adsorbed ZrCl4 on bare Ag(111), molecular adsorbate, areal density 0.87 nm⁻² / rev-vdW-DF2 / shortest bond from adsorbate Zr to surface Ag 2.87 angstrom